Computed values

reaction Ir(Me-amd)* + O* → Ir(CH3NC(CH3)NCH2)* + OH* on Ir(111), Me-amd: N,N'-dimethylacetamidinate | RPBE//rev-vdW-DF2 (remark: this method puts whole depositions too far uphill) | reaction energy (each species adsorbed separately) 0.46 eV
an extra Cu atom in amorphous Ti38B25N37, relaxed from the largest voids, mean over sites | PBEsol on r2SCAN geometries (remark: the same calculation in r2SCAN missed its lab check; a learned potential made the glass; the glass settled further at some sites; single hops understate the barrier to diffusion) | barrier of the easiest single hop 0.99 eV | solution energy at the easiest hop's saddle (against bulk Cu) 1.68 eV
wurtzite gallium(III) nitride [P6_3mc], aluminum-hydrogen pair (Al_Ga–H_i), charge +1, Cs symmetry, local vibrational mode: the 2nd highest of 6 | DFT-r2SCAN (remark: may lie within the host's longitudinal optical band) | isotope shift of the harmonic wavenumber (D in place of the defect's H) -3.7 cm-1 | harmonic H/D wavenumber ratio (D in place of the defect's H) 1.005 | isotope shift of the harmonic wavenumber (¹⁵N in place of ¹⁴N at a nearby N) -5.5 cm-1
ClF3/β-Si3N4(0001) with 6.0 NH2 and 6.0 NH per nm², coverage 0.67 per nm², reacted: split into F2Cl (unbound) and F (on N), 1 Cl-F bond opened | RPBE-D3//r2SCAN+rVV10 (remark: not checked against measurements; other products may be lower) | reactive adsorption energy from the gas (negative if exothermic) -1.95 eV
gas-phase dissociation PCl2(OiPr)⁺ → PCl2⁺ + OiPr | ωB97M-V//ωB97X-D3(BJ) (remark: not checked against measurements) | dissociation energy at 0 K 3.24 eV
a-InGaZnO (In:Ga:Zn = 1:2:1), O atom (bonded to 2 Ga and 1 Zn; 2.88 Å from the defect) at an O vacancy holding one H (charge +1; as H on metal; the missing O was bonded to 1 In, 1 Ga and 1 Zn; nearest metals Ga at 1.7 Å, Zn at 1.9 Å, In at 2.9 Å, Zn at 3.5 Å and Ga at 3.5 Å) | DFT-r2SCAN (remark: such values missed their lab check; a learned potential made the glass; includes a lasting rearrangement of the glass) | quadrupole coupling C_Q of ¹⁷O 4.71 MHz | field-gradient asymmetry η 0.68
Ne + Hg system (two neutral atoms in free space), lowest-lying state found, measured from the free-atom dissociation limit | scalar-relativistic PBE0 (remark: not checked against measurements) | interaction energy (0.6 Å apart) 681.8 eV | interaction energy (0.7 Å apart) 401.3 eV | interaction energy (0.8 Å apart) 246.4 eV | interaction energy (0.9 Å apart) 156.1 eV | interaction energy (1 Å apart) 101.4 eV | interaction energy (1.1 Å apart) 66.60 eV
CH2 adsorbed on the hydroxylated monoclinic HfO2 (-111) surface (2.3 terminal OH/nm² and 2.3 bridging OH/nm²), molecularly adsorbed at 0.76 per nm² | r2SCAN+rVV10 (remark: at best metastable, as a reacted form is lower in r2SCAN+rVV10; a bond of the surface opens) | deformation energy of the surface 1.19 eV | deformation energy of the adsorbate 0.30 eV | interaction energy of the deformed adsorbate and surface -4.11 eV | nonlocal dispersion term of the adsorption energy -0.15 eV | zero-point energy change on adsorption 0.26 eV | highest harmonic wavenumber of the adsorbate 3068 cm-1
the aqueous cleavage of the Ga-As bond of Ga(OH)2(H2O)-AsH2 (a cluster model of GaAs) by acid hydrolysis with H3O⁺, 2 further explicit waters, etchant at 1 mol/L, hydrolysis | LC-ωPBE-D3(BJ)/SMD//B3LYP-D4 (remark: this method missed its lab check; includes the metal's uptake of water; the metal may hold too few waters) | Gibbs energy of the reactant complex relative to the separated reactants (25 °C) -20.4 kJ/mol | Gibbs energy of the first transition state relative to the separated reactants (3 H transfers, 25 °C) 36.1 kJ/mol | Gibbs energy of the intermediate relative to the separated reactants (with the bond whole and no new group other than water on the metal, 25 °C) -1.9 kJ/mol | Gibbs energy of the product complex relative to the separated reactants (25 °C) -3.9 kJ/mol
the reaction NbI4* → NbI3* + I* on Si-terminated NbSi2(10-12) | rev-vdW-DF2 (remark: this method missed its lab check; the surface itself rearranges) | activation barrier from the adsorbed reactant 0.19 eV
amorphous ternary oxide containing indium and zinc in a mole ratio of 1 to 3, Zn atom (bonded to 4 O; 3.96 Å from the defect) at an O vacancy holding one H (charge +1; as H on metal; the missing O was bonded to 1 In and 3 Zn; nearest metals Zn at 2.0 Å, Zn at 2.0 Å, In at 2.4 Å, Zn at 2.4 Å and Zn at 3.2 Å) | HSE06 on r2SCAN geometries (remark: such values missed their lab check; a learned potential made the glass) | quadrupole coupling C_Q of ⁶⁷Zn 21.9 MHz
pristine Cu(111), reaction PhCOOH → C7H5O2* + H* (by C-H scission; PhCOOH = benzoic acid), 0.88 nm² supercell, gas pressure 10 Pa | transition-state theory on optB88-vdW//r2SCAN+rVV10 (remark: r2SCAN+rVV10 missed its lab check on sticking probabilities; assumes that the H is carried off; with estimated vibrations) | log10 of the net rate per site in s⁻¹, ignoring competing reactions (150 °C) -10.3 | log10 of the net rate per site in s⁻¹, ignoring competing reactions (250 °C) -8.4 | log10 of the net rate per site in s⁻¹, ignoring competing reactions (350 °C) -7.1 | log10 of the net rate per site in s⁻¹, ignoring competing reactions (450 °C) -6.1
gas-phase reaction MoOF4 + Si(OH)2(OSiH3)2 → Mo(OSi(OH)(OSiH3)2)(OH)F4, second reactant: a molecular model of a geminal silanol; surface modeled: silica | transition-state theory with Eckart tunneling on PW6B95-D3(BJ)//ωB97X-D3(BJ) (remark: not checked against measurements) | log10 of the rate constant in cm³ molecule⁻¹ s⁻¹ (100 °C, high-pressure limit) -27.3 | log10 of the rate constant in cm³ molecule⁻¹ s⁻¹ (200 °C, high-pressure limit) -25.1 | log10 of the rate constant in cm³ molecule⁻¹ s⁻¹ (300 °C, high-pressure limit) -23.6 | log10 of the rate constant in cm³ molecule⁻¹ s⁻¹ (400 °C, high-pressure limit) -22.5
Cl–Si(100)(2×1) with one Si–Cl bond per dimer atom, Mo atom (in Cl2MoO2; bonded to 2 O and 2 Cl, and to Cl of the surface) of reacted MoO2Cl2 (turned into Cl3MoO2 (with Cl from the slab, on Si)), adsorption density 0.85 nm⁻² | HSE06 ΔSCF on r2SCAN+rVV10 geometries (remark: its lab check passed, but had no case like this; its calibration, in a metal, may not carry over; other products may be lower; less sure, as electrons probably drifted into a level that the hole pulls down; functionals disagree widely; less sure for a transition metal in a compound) | core-level Mo 3d5/2 binding energy (from the vacuum level of the adsorbate-free surface, calibrated to one measured line) 237.78 eV
am-InGaZnO4, O atom (neighbours Ga at 1.85 Å (which has 4 O), Ga at 1.85 Å (3 O), In at 2.14 Å (5 O); 2.66 Å from the defect) at an O vacancy (charge +1; the missing O was bonded to 1 In, 1 Ga and 1 Zn; nearest metals Zn at 1.9 Å, Ga at 2.0 Å, In at 2.6 Å, Ga at 2.6 Å and In at 2.9 Å) | DFT-r2SCAN (remark: a learned potential made the glass; it may ionize in a larger cell; this form is never the stable one in HSE06) | net s spin on the atom (in its PAW sphere) 0.006 electrons | net p spin on the atom (in its PAW sphere) 0.047 electrons
the Σ65 (11 3 0)[001] symmetric tilt grain boundary in bcc Mo | DFT-r2SCAN | shortest Mo-Mo distance 2.49 Å
reaction 1/2 [RhCl(PF3)2]2(g) + 3/2 Al(C2H5)3(g) → RhAl(s) + 1/2 Al(C2H5)Cl2(g) + 2 PF3(g) + 2 C2H4(g) + 2 C2H6(g) | r2SCAN+rVV10//rev-vdW-DF2 (remark: this method missed its lab check, putting depositions too far uphill) | electronic reaction energy -1.50 eV | reaction free energy with each gas at 1 bar (200 °C) -4.69 eV | reaction free energy with each gas at 1 bar (300 °C) -5.30 eV | reaction free energy with each gas at 1 bar (400 °C) -5.89 eV
calcium monosilicide [Cmcm], silicon self-interstitial | PBEsol + transition-state theory with r2SCAN vibrations (remark: the same calculation in r2SCAN missed its lab check on diffusion in compounds; a lower path may exist) | log10 of the defect's own diffusion coefficient in cm²/s at 300 °C (along a) -6.4
a-InGaZnO (In:Ga:Zn = 5:1:3), O atom (bonded to 2 In, 1 Ga and 1 Zn; 2.86 Å from the defect) (the lower in coupling of 2 such) at an O vacancy holding one H (charge +1; as H on metal; the missing O was bonded to 2 In and 1 Zn; nearest metals In at 2.1 Å, In at 2.1 Å, Zn at 2.2 Å, In at 3.2 Å and Zn at 3.2 Å) | DFT-r2SCAN (remark: such values missed their lab check; a learned potential made the glass) | quadrupole coupling C_Q of ¹⁷O -1.43 MHz | field-gradient asymmetry η 0.24
an isolated pair of neutral Xe and Tl atoms, lowest electronic state found, relative to the separate atoms | scalar-relativistic ωB97M-V (remark: not checked against measurements; lacks spin-orbit coupling, which matters here) | interaction energy (2 Å apart) 9.750 eV | interaction energy (2.2 Å apart) 5.107 eV | interaction energy (2.4 Å apart) 2.656 eV | interaction energy (2.6 Å apart) 1.343 eV | interaction energy (2.8 Å apart) 0.640 eV | interaction energy (3 Å apart) 0.270 eV
ferroelectric LiTaO3 [R3c], C on Li's site, in the growth that favours it most, with chemical potentials relative to the elements of 0 eV for C and -2.76 eV for Li | r2SCAN with HSE06 band edges (remark: not checked against measurements) | formation energy with Fermi level at valence band top (charge +3) -6.97 eV | formation energy with Fermi level at valence band top (charge +2) -2.60 eV | formation energy with Fermi level at valence band top (charge +1) 1.14 eV | formation energy with Fermi level in mid gap 1.18 eV
the gas-phase reaction Sn(thd)2 → Sn(thd) + thd, thd: 2,2,6,6-tetramethyl-3,5-heptanedionato | PBE0-D3(BJ) | shortest Sn-O distance to the leaving ligand in the reactant 2.138 Å | longest Sn-O distance to the leaving ligand in the reactant 2.264 Å | total Wiberg-Mayer bond order to the leaving ligand 0.82 | Bader charge on the leaving ligand in the reactant -0.73 e | electronic dissociation energy to unrelaxed fragments 422 kJ/mol
neutral hydrolysis of the Si-O bond in the silicon oxynitride cluster model Si(NH2)3-OSiH3 in water, associative pathway in pure water, 3 extra explicit H2O | PBE0-D3(BJ)/SMD//B3LYP-D4 (remark: this method missed its lab check) | Gibbs energy of the reactant complex relative to the separated reactants (25 °C) 3.0 kJ/mol | Gibbs energy of the first transition state relative to the separated reactants (Si-O forms and H transfer, 25 °C) 64.0 kJ/mol | Gibbs energy of the first intermediate relative to the separated reactants (adduct, 25 °C) 63.0 kJ/mol | Gibbs energy of the second intermediate relative to the separated reactants (adduct, 25 °C) -15.0 kJ/mol | Gibbs energy of the third transition state relative to the separated reactants (H transfer, 25 °C) 4.8 kJ/mol | Gibbs energy of the third intermediate relative to the separated reactants (adduct, 25 °C) -10.8 kJ/mol
c-indium sesquioxide, tungsten-oxygen pair (W_In–O_i), q = +3, 6-fold coordinated In site, host In–O bond lengths 2.13–2.23 Å | DFT-r2SCAN | Bader charge of In (one atom 3.1 Å from the defect's centre) 1.94 e | Bader charge of In (one atom 3.2 Å from the defect's centre) 1.95 e | Bader charge of In (one atom 3.4 Å from the defect's centre) 1.94 e | Bader charge of O (one atom 3.5 Å from the defect's centre) -1.27 e | Bader charge of O (mean over 2 atoms 3.6 Å from the defect's centre) -1.27 e | Bader charge of In (mean over 2 atoms 3.9 Å from the defect's centre) 1.94 e